Computed values

HfNb5C4(11-1) surface (space group C2/m) / r2SCAN / work function φ 3.37 eV